Simulation summary

Fe4Al3 [I4/mmm], (101) surface, 8.7 Å film by GGA-PBEsol -> workfunction 4.2 eV
rhombohedral CoPt₂Ni [R3̄m, No. 166], (101̄0) surface, 7.7 Å thick layer by HSE06 -> workfunction 4.8 eV